1. TaRuS4 (space group Pmn21): r²SCAN+rVV10 states at the Fermi level 0.18 per eV per atom
2. CeSbOS2 (space group P21/m): r²SCAN+rVV10 states at the Fermi level 0.66 per eV per atom